When the N_C–S_C complex in diamond (carbon) (charge 0, spin 1/2, about Cs symmetry, nucleus: C with 4 C at 1.54 to 1.56 Å, 2.47 Å from the atom with the most spin, mean of 2 alike) is calculated with DD-PBE0 on HSE06 geometries (remark: this charge is never the stable one), the ¹³C Fermi contact term a is 51.1 MHz, the axial component b of the carbon-13 hyperfine tensor (A∥ = a + 2b) is 0.48 MHz and the ∫(ρ↑ − ρ↓) dV over the atom's Voronoi cell is 0.024 electrons.